Relaxed structures from a DFT study of interstitial H in amorphous InGaZnO4 of low density (4.75 g/cm³)

They can include metastable forms and reference structures, such as a clean host or a free molecule. Learned potentials proposed many of the starting structures, and made any amorphous part.

A periodic cell (Ga24HIn24O96Zn24, charge +1), relaxed in HSE06:
169
Lattice="13.7357 0 0 0 13.7357 0 0 0 13.7357" pbc="T T T"
O 4.591 4.982 0.026
Ga 9.723 1.841 0.103
O 13.075 3.214 0.091
O 9.196 9.563 0.197
Ga 13.148 11.657 0.18
O 7.917 1.202 0.254
Ga 9.239 5.035 0.296
O 9.128 12.415 0.272
O 6.55 7.41 0.416
Zn 2.627 9.378 0.411
Ga 6.179 5.646 0.605
O 10.186 3.509 0.798
Zn 5.062 8.431 0.78
O 6.411 11.857 0.776
O 1.769 5.472 0.944
O 11.981 12.882 0.864
In 1.358 3.364 1.011
O 1.019 11.523 1.026
In 4.221 1.847 1.103
Zn 8.267 8.067 1.056
O 0.922 8.824 1.316
O 4.01 13.492 1.432
Ga 11.991 3.839 1.492
In 8.342 10.963 1.542
Zn 2.028 13.199 1.514
O 0.617 0.89 1.57
In 0.058 6.385 1.62
O 9.058 6.352 1.556
O 11.7 5.649 1.728
O 4.041 9.543 1.89
O 9.907 1.012 1.985
Zn 7.917 0.843 2.22
Ga 10.762 13.175 2.237
O 2.791 2.744 2.35
O 0.063 4.162 2.442
O 6.095 5.332 2.464
Zn 5.505 12.304 2.533
O 7.755 9.284 2.573
O 5.353 2.573 2.929
O 8.159 2.724 2.868
Ga 10.323 6.095 2.877
In 0.925 10.425 2.86
O 9.813 11.732 2.874
O 11.645 2.821 3.016
Ga 6.745 3.749 3.17
O 6.723 13.597 3.243
Zn 0.099 0.13 3.386
Zn 3.798 3.798 3.426
Ga 9.88 2.738 3.486
O 13.625 7.005 3.508
O 1.536 12.521 3.46
O 12.75 10.156 3.589
O 11.998 13.141 3.648
Ga 4.014 9.605 3.699
O 10.49 7.621 3.855
Zn 12.327 8.345 3.903
O 9.766 4.69 3.999
O 4.616 11.35 3.977
Zn 8.73 8.665 4.059
In 13.318 3.234 4.175
In 5.981 6.524 4.16
Zn 5.676 0.989 4.307
O 2.269 9.867 4.398
In 11.149 11.161 4.362
O 4.596 7.993 4.467
O 4.119 5.101 4.73
O 7.86 6.985 4.727
O 6.836 4.519 4.918
In 3.073 12.442 4.878
O 3.859 0.608 4.977
O 13.576 1.361 4.966
O 9.983 1.642 4.986
Zn 11.458 0.394 5.201
Ga 8.634 5.331 5.339
Ga 13.711 6.452 5.267
O 9.835 9.752 5.383
Zn 3.429 6.836 5.537
H 4.022 4.506 5.56
O 13.394 4.657 5.588
O 1.59 7.036 5.801
O 12.524 7.742 5.858
O 5.934 1.802 6.117
In 10.565 7.908 6.249
O 11.164 12.124 6.188
Zn 1.872 9.88 6.334
Ga 4.006 1.665 6.486
Ga 6.69 3.405 6.464
O 3.707 3.447 6.712
O 8.528 3.76 6.664
O 9.551 6.205 6.698
O 2.523 11.684 6.698
Zn 13.722 1.039 6.87
In 9.831 2.182 6.946
O 11.565 0.889 7.188
Zn 10.037 10.734 7.159
Zn 13.17 4.138 7.452
O 3.726 6.46 7.455
O 2.864 0.851 7.708
O 13.662 12.982 7.652
O 11.221 3.63 7.755
Ga 11.83 12.862 7.844
In 1.744 7.008 7.875
O 1.417 9.054 7.923
O 6.186 4.215 7.995
O 10.183 9.002 8.008
O 0.012 5.809 8.167
O 0.04 2.407 8.282
In 9.787 5.037 8.35
In 4.175 4.71 8.383
In 1.857 12.616 8.421
O 10.44 11.9 8.678
O 9.562 1.661 8.971
In 2.043 2.152 9.101
In 11.729 2.045 9.203
O 2.356 4.202 9.356
O 10.995 6.289 9.515
Ga 6.778 3.861 9.721
Ga 12.849 6.266 9.677
O 8.502 4.479 9.848
In 10.906 8.401 9.753
O 12.947 8.123 9.919
O 1.67 11.169 9.949
O 11.827 13.721 9.888
O 1.525 0.281 10.025
O 1.923 7.172 9.968
In 1.06 9.135 10.007
O 6.799 2.045 10.271
Ga 10.293 12.634 10.328
O 5.191 4.483 10.387
Ga 8.572 1.522 10.5
Ga 1.686 5.47 10.574
Zn 13.514 0.002 10.791
O 3.518 1.951 10.818
O 11.55 3.307 10.755
O 13.64 5.22 10.991
O 8.826 13.5 11.082
Zn 5.294 1.127 11.2
Zn 9.889 4.137 11.264
O 10.665 8.463 11.749
O 10.698 11.478 11.72
O 0.354 1.684 11.894
Zn 13.071 3.541 11.858
Ga 2.202 1.199 11.969
O 8.92 2.56 12.038
In 4.134 3.71 12.026
In 1.799 11.573 11.973
O 5.78 13.183 11.978
O 2.61 5.099 12.058
O 0.885 9.604 12.108
O 13.648 12.666 12.444
O 10.086 5.561 12.526
Zn 11.376 6.871 12.676
O 2.714 13.341 12.68
Ga 10.538 9.949 12.791
O 11.123 1.039 12.961
O 5.344 2.237 13.041
Zn 7.179 2.774 13.038
O 3.418 10.713 12.971
Zn 10.684 12.915 13.026
In 7.556 13.11 12.954
O 2.665 2.436 13.373
In 4.534 12.326 13.417
O 13.018 7.173 13.517
O 3.53 7.774 13.521
Ga 13.648 8.864 13.466
Ga 3.069 6.072 13.558
In 13.082 0.984 13.674
O 7.492 4.532 13.733
O 12.226 10.085 13.688

A periodic cell (Ga24HIn24O96Zn24, charge +1), relaxed in r2SCAN:
169
Lattice="13.7357 0 0 0 13.7357 0 0 0 13.7357" pbc="T T T"
O 12.244 10.071 0.024
Ga 9.74 1.863 0.078
O 13.097 3.224 0.068
O 4.689 4.959 0.083
O 9.21 9.602 0.139
O 7.923 1.257 0.229
Ga 9.338 5.069 0.175
Ga 13.119 11.679 0.181
O 6.624 7.466 0.295
O 9.14 12.481 0.291
Ga 6.308 5.69 0.53
Zn 2.734 9.391 0.493
O 10.209 3.529 0.786
O 6.424 11.909 0.787
Zn 5.204 8.479 0.866
O 11.979 12.921 0.881
In 1.373 3.292 1.048
Zn 8.334 8.088 0.989
O 1.026 11.575 0.972
In 4.276 1.881 1.139
O 1.895 5.419 1.093
O 9.151 6.39 1.43
O 1.02 8.865 1.358
O 0.645 0.958 1.541
Ga 12.013 3.839 1.478
In 8.347 10.988 1.514
Zn 2.049 13.243 1.475
O 4.024 13.519 1.454
O 11.758 5.657 1.706
In 0.135 6.336 1.664
O 4.174 9.617 1.915
O 9.902 1.052 1.975
Zn 7.887 0.879 2.193
Ga 10.751 13.212 2.256
O 2.808 2.727 2.419
O 0.078 4.168 2.444
O 6.381 5.421 2.366
O 7.752 9.28 2.505
Zn 5.497 12.345 2.557
Ga 10.343 6.101 2.813
In 0.921 10.477 2.837
O 5.357 2.669 2.887
O 8.158 2.733 2.85
O 9.798 11.763 2.877
O 11.681 2.81 3.004
Ga 6.773 3.81 3.142
O 6.662 13.701 3.239
Zn 0.099 0.163 3.335
Ga 9.892 2.718 3.429
Zn 3.754 3.979 3.352
O 1.518 12.559 3.422
O 13.683 7.064 3.518
O 12.74 10.162 3.561
Ga 4.064 9.652 3.739
O 12.012 13.169 3.656
O 10.505 7.617 3.817
O 9.773 4.698 3.933
Zn 12.321 8.356 3.888
In 5.915 6.61 4.047
Zn 8.725 8.682 4.005
O 4.63 11.413 4.003
Zn 5.556 1.106 4.242
In 13.341 3.248 4.188
O 2.275 9.922 4.347
O 4.208 5.392 4.377
In 11.139 11.171 4.359
O 7.837 7.026 4.617
O 4.62 8.129 4.607
O 3.783 0.597 4.948
O 10.026 1.625 4.928
O 6.864 4.535 4.907
In 3.009 12.391 4.903
O 13.601 1.356 4.978
Zn 11.611 0.508 5.197
Ga 8.59 5.381 5.213
Ga 0.042 6.522 5.267
O 9.812 9.726 5.349
Zn 3.402 6.714 5.483
O 13.558 4.703 5.581
O 1.613 7.263 5.83
O 12.518 7.723 5.878
O 5.686 1.971 6.055
In 10.527 7.876 6.204
Zn 1.842 9.699 6.247
O 11.156 12.03 6.213
Ga 6.656 3.455 6.448
Ga 3.843 1.534 6.519
O 9.492 6.168 6.619
O 8.496 3.681 6.701
O 2.53 11.497 6.686
Zn 0.359 0.907 6.831
In 9.794 2.091 6.904
O 11.526 0.839 7.171
Zn 10.054 10.68 7.166
O 2.39 0.587 7.378
Zn 13.127 4.062 7.355
O 3.588 6.283 7.442
O 3.437 2.937 7.63
O 11.23 3.591 7.636
O 13.628 12.906 7.642
Ga 11.808 12.825 7.812
In 1.73 7.072 7.93
O 6.147 4.253 7.995
O 10.126 8.946 7.992
O 1.367 9.101 7.959
O 0.094 2.374 8.217
In 9.724 4.941 8.241
O 0.165 5.601 8.276
In 1.787 12.424 8.386
In 4.154 4.694 8.535
O 10.436 11.862 8.698
H 1.384 4.593 8.914
O 9.583 1.676 8.972
In 2.1 2.038 9.023
In 11.788 1.999 9.107
O 10.968 6.215 9.387
O 2.093 4.332 9.563
Ga 12.792 6.161 9.637
Ga 6.778 3.854 9.712
In 10.877 8.332 9.732
O 8.491 4.493 9.837
O 12.934 8.027 9.798
O 11.852 13.706 9.89
O 1.607 0.221 10.036
O 1.953 7.264 10.045
In 0.964 9.163 10.043
O 1.598 11.163 10.02
O 6.816 2.05 10.282
Ga 10.328 12.617 10.341
O 5.17 4.472 10.42
Ga 8.605 1.517 10.497
O 11.643 3.361 10.607
Zn 13.558 13.733 10.738
O 3.521 1.991 10.786
Ga 1.586 5.713 10.883
O 8.85 13.494 11.091
Zn 5.303 1.16 11.219
Zn 9.956 4.123 11.161
O 13.53 5.371 11.166
O 10.747 11.464 11.74
O 0.376 1.709 11.843
Zn 13.061 3.528 11.843
O 10.816 8.405 11.758
Ga 2.216 1.203 11.939
O 8.985 2.581 12.005
O 5.77 13.201 11.963
In 4.128 3.717 12.1
O 0.839 9.626 12.13
In 1.776 11.582 12.052
O 2.648 5.178 12.185
O 10.289 5.514 12.435
O 13.611 12.714 12.445
Zn 11.622 6.779 12.612
O 2.696 13.367 12.738
Ga 10.606 9.907 12.778
O 11.13 1.052 12.919
In 7.559 13.146 12.944
O 5.388 2.244 13.031
Zn 7.216 2.823 12.981
O 3.429 10.714 12.996
Zn 10.689 12.924 13.018
O 2.707 2.449 13.366
In 4.546 12.343 13.439
O 7.59 4.619 13.514
O 13.188 7.158 13.549
In 13.094 0.978 13.628
O 3.632 7.775 13.65
Ga 13.709 8.888 13.55
Ga 3.18 6.074 13.732

A periodic cell (Ga24HIn24O96Zn24, charge +1), relaxed in HSE06:
169
Lattice="13.7357 0 0 0 13.7357 0 0 0 13.7357" pbc="T T T"
Ga 9.744 1.848 0.093
O 13.1 3.212 0.08
O 4.676 4.971 0.08
O 9.223 9.601 0.117
O 7.93 1.24 0.229
Ga 9.327 5.057 0.179
Ga 13.145 11.679 0.185
O 6.618 7.453 0.291
O 9.133 12.463 0.266
Ga 6.3 5.683 0.537
Zn 2.726 9.4 0.506
O 10.21 3.522 0.773
Zn 5.18 8.473 0.812
O 6.425 11.907 0.777
O 11.988 12.91 0.875
In 1.373 3.298 1.046
O 1.846 5.425 1.038
Zn 8.329 8.089 0.968
O 1.02 11.582 1.027
In 4.268 1.884 1.129
O 9.16 6.391 1.419
O 1.005 8.893 1.359
O 4.017 13.53 1.427
Ga 12.005 3.826 1.476
In 8.369 10.979 1.493
Zn 2.051 13.234 1.535
O 0.639 0.945 1.553
O 11.754 5.638 1.724
In 0.107 6.325 1.659
O 4.17 9.581 1.922
O 9.909 1.034 1.97
Zn 7.905 0.878 2.206
Ga 10.766 13.204 2.25
O 2.823 2.748 2.392
O 0.08 4.149 2.445
O 6.366 5.416 2.376
O 7.779 9.29 2.486
Zn 5.515 12.34 2.552
O 8.168 2.742 2.845
Ga 10.336 6.106 2.811
O 5.367 2.661 2.885
In 0.909 10.473 2.866
O 9.815 11.752 2.858
O 11.659 2.83 3.016
Ga 6.777 3.807 3.146
O 6.67 13.696 3.245
Zn 0.099 0.155 3.36
Zn 3.782 3.966 3.359
Ga 9.88 2.753 3.464
O 13.671 7.049 3.509
O 1.526 12.557 3.466
O 12.738 10.161 3.595
Ga 4.056 9.64 3.738
O 12.004 13.167 3.66
O 10.492 7.616 3.814
O 9.756 4.717 3.942
Zn 12.315 8.346 3.894
Zn 8.711 8.681 4.008
O 4.621 11.403 3.991
In 5.905 6.601 4.056
In 13.323 3.248 4.181
Zn 5.574 1.1 4.261
O 4.224 5.377 4.397
O 2.272 9.914 4.359
In 11.129 11.171 4.359
O 7.81 7.029 4.631
O 4.62 8.12 4.605
O 6.879 4.518 4.911
In 3.036 12.394 4.915
O 3.804 0.589 4.973
O 13.587 1.371 4.976
O 10.012 1.652 4.95
Zn 11.589 0.52 5.19
Ga 8.581 5.399 5.224
Ga 0.027 6.501 5.258
O 9.81 9.723 5.351
Zn 3.414 6.701 5.502
O 13.511 4.689 5.574
O 1.606 7.179 5.837
O 12.499 7.697 5.868
O 5.703 1.965 6.077
In 10.523 7.885 6.206
O 11.133 12.036 6.201
Zn 1.864 9.748 6.274
Ga 3.86 1.531 6.537
Ga 6.669 3.452 6.458
O 9.485 6.183 6.627
O 8.502 3.685 6.718
O 2.556 11.532 6.704
Zn 0.346 0.917 6.836
In 9.797 2.104 6.924
O 11.524 0.846 7.172
Zn 10.026 10.691 7.166
O 2.39 0.605 7.378
Zn 13.121 4.067 7.363
O 3.607 6.292 7.472
O 3.455 2.935 7.644
O 13.623 12.896 7.62
O 11.22 3.595 7.662
Ga 11.805 12.828 7.79
In 1.74 7.064 7.924
O 6.149 4.253 7.996
O 10.136 8.951 7.99
O 1.375 9.083 7.952
O 0.089 2.377 8.223
In 9.729 4.96 8.243
O 0.174 5.604 8.281
In 1.777 12.451 8.388
In 4.165 4.692 8.536
O 10.441 11.878 8.688
H 1.383 4.606 8.902
O 9.583 1.663 8.972
In 2.097 2.045 9.014
In 11.781 1.998 9.114
O 10.988 6.224 9.376
O 2.094 4.335 9.54
Ga 12.811 6.176 9.641
Ga 6.786 3.858 9.707
In 10.889 8.328 9.716
O 8.499 4.494 9.826
O 12.939 8.04 9.8
O 11.856 13.717 9.892
O 1.588 0.236 10.004
O 1.941 7.263 10.034
In 0.975 9.161 10.034
O 1.613 11.157 10
O 6.818 2.054 10.271
Ga 10.331 12.63 10.328
O 5.176 4.466 10.416
Ga 8.6 1.511 10.493
O 11.642 3.34 10.619
O 3.511 2.001 10.783
Zn 13.558 13.732 10.758
Ga 1.597 5.705 10.863
O 8.849 13.492 11.08
Zn 5.3 1.16 11.206
Zn 9.955 4.113 11.171
O 13.548 5.363 11.154
O 10.796 8.428 11.728
O 10.754 11.481 11.725
Zn 13.061 3.525 11.849
Ga 2.221 1.21 11.941
O 0.382 1.693 11.865
O 8.979 2.567 12.002
In 1.802 11.574 12.022
O 5.784 13.207 11.964
In 4.136 3.719 12.097
O 0.851 9.626 12.123
O 2.673 5.181 12.155
O 10.273 5.514 12.443
O 13.653 12.701 12.455
Zn 11.569 6.82 12.627
O 2.739 13.357 12.656
Ga 10.61 9.927 12.754
O 11.144 1.05 12.943
In 7.562 13.142 12.94
O 5.379 2.252 13.032
Zn 7.221 2.808 12.993
O 3.429 10.731 13.011
Zn 10.696 12.923 13.023
O 2.702 2.452 13.366
In 4.55 12.355 13.423
O 7.58 4.604 13.54
Ga 13.71 8.894 13.544
In 13.104 0.973 13.641
O 13.14 7.183 13.574
O 3.6 7.776 13.63
Ga 3.164 6.073 13.711
O 12.253 10.086 13.729

A periodic cell (Ga24HIn24O96Zn24, charge +1), relaxed in r2SCAN:
169
Lattice="13.7357 0 0 0 13.7357 0 0 0 13.7357" pbc="T T T"
O 12.24 10.072 0.019
Ga 9.741 1.887 0.081
O 13.105 3.245 0.076
O 4.659 4.982 0.066
O 7.93 1.266 0.24
Ga 9.308 5.071 0.212
O 9.218 9.611 0.211
Ga 13.13 11.678 0.188
O 6.599 7.468 0.325
O 9.143 12.488 0.318
Ga 6.277 5.684 0.534
Zn 2.69 9.39 0.472
O 10.204 3.544 0.826
Zn 5.15 8.47 0.849
O 6.418 11.904 0.791
O 11.985 12.909 0.905
In 1.395 3.381 0.99
Zn 8.299 8.096 1.014
O 1.032 11.535 0.988
In 4.249 1.886 1.122
O 1.899 5.496 1.094
O 0.965 8.815 1.366
O 4.016 13.517 1.45
Ga 12.027 3.861 1.486
O 9.148 6.407 1.466
In 8.322 11.007 1.545
Zn 2.051 13.222 1.476
O 0.642 0.914 1.573
In 0.132 6.378 1.648
O 11.752 5.678 1.743
O 4.1 9.566 1.93
O 9.907 1.06 1.997
Zn 7.88 0.883 2.194
Ga 10.746 13.212 2.267
O 2.783 2.762 2.39
O 0.099 4.212 2.435
O 6.391 5.405 2.367
O 7.718 9.292 2.531
Zn 5.479 12.35 2.553
Ga 10.316 6.058 2.849
O 5.339 2.652 2.884
O 8.153 2.724 2.875
In 0.957 10.451 2.856
O 9.795 11.762 2.898
O 11.709 2.812 3.001
Ga 6.757 3.791 3.148
O 6.673 13.677 3.236
Zn 0.103 0.11 3.34
Zn 3.748 3.994 3.332
Ga 9.907 2.691 3.41
O 1.527 12.514 3.441
O 13.568 7.102 3.532
Zn 12.215 8.405 3.528
O 12.737 10.17 3.559
O 11.998 13.162 3.686
Ga 4.069 9.632 3.755
O 10.544 7.582 3.87
O 9.772 4.67 3.962
In 5.939 6.593 4.049
Zn 8.663 8.695 4.029
O 4.626 11.396 3.994
In 13.415 3.192 4.143
Zn 5.569 1.089 4.237
O 4.2 5.42 4.331
O 2.281 9.892 4.394
In 11.137 11.202 4.384
O 7.878 6.991 4.622
O 4.674 8.136 4.63
O 3.792 0.575 4.941
O 10.044 1.63 4.928
O 6.829 4.526 4.913
In 3.022 12.375 4.925
O 13.631 1.319 4.975
Zn 11.659 0.573 5.197
Ga 0.103 6.417 5.184
Ga 8.579 5.305 5.264
O 9.806 9.712 5.329
Zn 3.455 6.726 5.504
O 13.646 4.622 5.556
O 1.617 7.174 5.801
O 5.726 1.921 6.049
In 10.441 7.862 6.147
O 12.475 7.315 6.198
Zn 1.88 9.724 6.312
O 11.234 11.925 6.276
Ga 3.86 1.522 6.506
Ga 6.634 3.434 6.46
O 9.476 6.154 6.646
O 8.489 3.692 6.671
O 2.553 11.513 6.728
Zn 0.396 0.919 6.847
In 9.798 2.11 6.9
H 12.731 6.987 7.096
O 11.505 0.817 7.164
Zn 10.098 10.655 7.215
O 2.394 0.619 7.396
Zn 13.201 4.103 7.398
O 3.665 6.321 7.434
O 3.477 2.961 7.532
O 11.248 3.602 7.627
O 13.645 12.927 7.667
Ga 11.828 12.825 7.84
In 1.757 6.96 7.921
O 1.317 9.002 7.932
O 6.146 4.231 8.008
O 10.165 8.909 7.969
O 13.638 5.855 8.118
O 0.075 2.391 8.2
In 9.767 4.947 8.275
In 1.81 12.49 8.421
In 4.144 4.692 8.554
O 10.446 11.858 8.731
O 9.585 1.684 8.966
In 2.108 2.191 9.002
In 11.792 2.013 9.092
O 2.268 4.29 9.517
O 10.943 6.229 9.479
Ga 6.789 3.863 9.725
Ga 12.787 6.205 9.708
O 8.51 4.483 9.838
In 10.838 8.341 9.764
O 12.892 8.073 9.92
O 11.857 13.717 9.892
O 1.603 0.301 10.037
O 1.909 7.197 10.019
In 0.991 9.123 10.027
O 1.623 11.145 9.998
O 6.837 2.058 10.303
Ga 10.335 12.638 10.36
Ga 8.625 1.54 10.506
O 5.228 4.513 10.457
O 11.611 3.323 10.634
Ga 1.647 5.538 10.727
Zn 13.558 0.031 10.753
O 3.567 1.972 10.783
O 13.58 5.283 11.091
O 8.867 13.52 11.113
Zn 5.321 1.16 11.223
Zn 9.957 4.143 11.181
Zn 13.065 3.51 11.829
O 10.692 8.437 11.782
O 10.737 11.488 11.769
Ga 2.224 1.192 11.889
O 0.368 1.706 11.871
O 8.991 2.595 12.03
In 1.782 11.577 12.028
O 5.789 13.2 11.968
In 4.113 3.722 12.06
O 0.87 9.611 12.128
O 2.587 5.137 12.194
O 10.249 5.523 12.472
O 13.621 12.703 12.45
Zn 11.514 6.846 12.649
O 2.7 13.362 12.714
Ga 10.575 9.943 12.808
O 11.147 1.068 12.96
O 5.378 2.256 13.04
Zn 7.203 2.825 12.979
O 3.425 10.72 13.006
Zn 10.694 12.947 13.046
In 7.57 13.156 12.956
O 2.691 2.436 13.35
In 4.544 12.352 13.426
O 7.573 4.616 13.54
O 13.112 7.171 13.543
Ga 13.692 8.881 13.515
O 3.606 7.807 13.575
In 13.114 0.99 13.658
Ga 3.157 6.104 13.662

A periodic cell (Ga24HIn24O96Zn24, charge +1), relaxed in HSE06:
169
Lattice="13.7357 0 0 0 13.7357 0 0 0 13.7357" pbc="T T T"
Ga 9.745 1.878 0.092
O 13.113 3.238 0.086
O 4.651 5 0.055
O 7.94 1.251 0.242
Ga 9.304 5.063 0.22
O 9.228 9.613 0.186
Ga 13.151 11.679 0.194
O 6.6 7.456 0.319
O 9.137 12.477 0.3
Ga 6.271 5.681 0.54
Zn 2.683 9.395 0.488
O 10.209 3.539 0.817
Zn 5.134 8.467 0.787
O 6.422 11.9 0.782
O 11.991 12.897 0.902
In 1.401 3.398 0.981
O 1.859 5.507 1.038
Zn 8.3 8.097 0.997
O 1.025 11.536 1.039
In 4.238 1.885 1.111
O 0.95 8.836 1.367
O 4.009 13.524 1.424
Ga 12.025 3.852 1.485
O 9.162 6.409 1.461
In 8.345 10.999 1.525
Zn 2.051 13.208 1.536
O 0.632 0.89 1.588
In 0.11 6.372 1.641
O 11.754 5.662 1.764
O 4.101 9.524 1.933
O 9.915 1.049 2.003
Zn 7.895 0.881 2.207
Ga 10.761 13.207 2.266
O 2.797 2.783 2.361
O 0.108 4.197 2.434
O 6.37 5.401 2.376
O 7.754 9.3 2.517
Zn 5.497 12.345 2.546
O 5.347 2.644 2.883
O 8.161 2.734 2.864
Ga 10.314 6.059 2.854
In 0.942 10.447 2.884
O 9.811 11.752 2.883
O 11.695 2.832 3.012
Ga 6.759 3.788 3.149
O 6.678 13.674 3.242
Zn 3.776 3.978 3.339
Zn 0.102 0.1 3.366
Ga 9.9 2.711 3.43
O 13.571 7.088 3.523
Zn 12.22 8.392 3.544
O 1.532 12.509 3.482
O 12.733 10.162 3.596
Ga 4.062 9.616 3.749
O 11.989 13.158 3.695
O 10.541 7.575 3.882
O 9.757 4.682 3.969
Zn 8.645 8.69 4.042
O 4.617 11.383 3.979
In 13.403 3.196 4.135
In 5.929 6.579 4.061
Zn 5.584 1.083 4.256
O 4.212 5.404 4.354
O 2.279 9.883 4.398
In 11.126 11.199 4.386
O 7.853 6.987 4.639
O 4.676 8.126 4.627
O 10.031 1.656 4.946
O 6.839 4.508 4.915
In 3.047 12.37 4.933
O 3.81 0.561 4.966
O 13.615 1.337 4.974
Zn 11.639 0.588 5.191
Ga 0.098 6.405 5.178
Ga 8.572 5.313 5.275
O 9.803 9.704 5.335
O 13.61 4.617 5.544
Zn 3.464 6.714 5.523
O 1.615 7.125 5.806
O 5.737 1.913 6.071
O 12.47 7.314 6.189
In 10.441 7.866 6.156
Zn 1.897 9.761 6.333
O 11.209 11.926 6.267
Ga 3.871 1.512 6.524
Ga 6.641 3.431 6.467
O 8.489 3.698 6.682
O 9.475 6.163 6.652
O 2.57 11.542 6.74
Zn 0.382 0.929 6.853
In 9.799 2.125 6.916
H 12.737 6.991 7.08
O 11.5 0.825 7.164
Zn 10.067 10.665 7.218
O 2.389 0.63 7.398
Zn 13.19 4.111 7.398
O 3.491 2.951 7.544
O 3.666 6.322 7.459
O 11.233 3.609 7.65
O 13.637 12.92 7.652
Ga 11.82 12.829 7.819
In 1.759 6.963 7.917
O 1.334 8.996 7.934
O 6.143 4.229 8.008
O 10.169 8.913 7.97
O 13.639 5.869 8.11
O 0.065 2.399 8.204
In 9.77 4.967 8.28
In 1.797 12.51 8.421
In 4.148 4.687 8.555
O 10.446 11.875 8.723
O 9.582 1.677 8.964
In 2.103 2.197 8.992
In 11.784 2.013 9.096
O 2.271 4.286 9.498
O 10.959 6.239 9.471
Ga 6.793 3.867 9.719
Ga 12.804 6.223 9.702
O 8.515 4.485 9.828
In 10.846 8.339 9.75
O 12.893 8.089 9.912
O 11.86 13.729 9.894
O 1.586 0.323 10.014
O 1.888 7.194 10.01
In 0.997 9.125 10.022
O 1.63 11.146 9.983
O 6.839 2.063 10.294
Ga 10.338 12.651 10.35
Ga 8.619 1.537 10.502
O 5.23 4.507 10.452
O 11.606 3.304 10.643
Ga 1.652 5.529 10.707
Zn 13.556 0.029 10.773
O 3.563 1.981 10.783
O 13.589 5.274 11.069
O 8.867 13.52 11.105
Zn 5.318 1.16 11.21
Zn 9.953 4.135 11.191
Zn 13.063 3.505 11.83
O 10.683 8.459 11.755
O 10.742 11.505 11.756
Ga 2.227 1.195 11.882
O 0.371 1.691 11.892
O 8.987 2.582 12.03
In 1.806 11.568 12.006
O 5.804 13.205 11.972
In 4.121 3.722 12.056
O 0.877 9.611 12.121
O 2.609 5.137 12.162
O 10.237 5.522 12.481
O 13.66 12.691 12.461
O 2.743 13.35 12.634
Zn 11.473 6.877 12.654
Ga 10.581 9.96 12.786
O 11.162 1.066 12.989
O 5.372 2.265 13.045
Zn 7.208 2.813 12.996
O 3.424 10.735 13.024
In 7.575 13.153 12.952
Zn 10.701 12.946 13.053
O 2.685 2.437 13.347
In 4.548 12.363 13.41
O 3.579 7.812 13.546
Ga 13.693 8.887 13.51
O 7.569 4.604 13.57
Ga 3.147 6.108 13.633
O 13.073 7.193 13.564
In 13.126 0.988 13.673
O 12.249 10.087 13.727
